Calculated properties

According to PET-OMat-S (machine-learned potential), SrCr₂As₂ [I4/mmm] (+3.6% [001] uniaxial strain, lateral dimensions fixed) (remark: doubtful: it relaxed to a cell whose proportions differ from the given one's by over 8%) has a ΔE vs. the undeformed cell of 5.125 meV atom⁻¹ and a uniaxial normal stress (compression negative) of 2.231 GPa.
According to DFT-PBEsol, rutile SnO2 [P42/mnm] (+2.4% biaxial strain in the (110) plane) has a ΔE vs. the undeformed cell of 20.43 meV atom⁻¹ and an average of the two in-plane principal stresses (tension taken as positive) of 10.93 GPa.
At the DFT (LDA) level, TiMoTe₄ [P6̄m2] shows an average DOS within approximately ±0.2 eV of the Fermi level of 0.352 states/eV per atom.
At the GFN1-xTB (tight binding) level, SnGe₃Si₈ [P3m1] shows a frequency of the lowest Γ-point optical mode (negative values denote imaginary frequencies) of 33.05 1/cm.
At the PET-OMat-S (machine-learned potential) level, Li4AgInPb2 [R-3m] shows a bulk modulus K of 34 GPa.
At the GW (G0W0@PBE) level, HfSSe [P3m1] (pressure: 0.5 GPa) shows a computed direct gap E_g,dir of 2.376 eV.
According to DFT-PBE, WCu [P4/mmm] has a cell volume per atom of 14.0 Å3/atom.
At the DFT-PBE level, Hf2CN [R-3m] (+1% uniaxial strain along [100]) shows a cell volume per atom of 12.2 Å3/atom.
At the DFT-PBEsol level, Rh5B4 [P63/mmc] (+2.4% biaxial strain in the (10-10) plane) shows a c-axis length of 20.57 Å, a crystal density of 9.502 g/cm³, a ⟨d_NN⟩ of 2.091 Å, a shortest Rh–neighbor distance in the first coordination shell of 2.045 Å, a longest Rh–X distance (X = first-shell neighbor) of 2.323 Å and a strain component in the direction normal to (101̄0) of -2.682 %. In the lab, unstrained Rh5B4 (hexagonal, P63/mmc) shows a = 3.306, c = 20.394 Å and a density of 9.6 g/cm³ (theoretical density from lattice).
At the DFT-PBE level, Pt3Cd [Pm-3m] shows a ⟨d_NN⟩ of 2.857 Å, an a of 4.041 Å and an average Cd-site bond length (12 nearest neighbors) of 2.857 Å. In experiments on it, a = 3.977 Å (α', ordered Cu3Au type).
At the PET-MAD-S 1.6 (machine-learned potential) level, Ti₃VC₂N₂ [R3m] (biaxially strained by -3% in the (0001) plane) shows a cell volume per atom of 9.3 Å3/atom.
According to DFT-PBE, YGaO₃ [C2/m] has a computed band gap of 2.76 eV.
According to EAM (force field), CoCu₅ [P4/mmm] has a frequency of the lowest Γ-point optical mode (negative values denote imaginary frequencies) of 84.71 1/cm.
According to MACE-MPA-0 (machine-learned potential), ZrWSn₂Se₄S₄ [C2/m] (biaxially strained by +1.5% in the (100) plane) has a cell volume per atom of 25.7 Å3/atom.
At the PET-OMAD-S (machine-learned potential) level, W₃MoO₁₂ [I4mm] (biaxially strained by -2% in the (001) plane) shows a cell volume per atom of 13.7 Å3/atom.
According to PET-MAD-S 1.6 (machine-learned potential), alpha-Zr [P63/mmc] (remark: without LO-TO splitting) has a highest-frequency Γ mode without LO–TO splitting of 155 1/cm.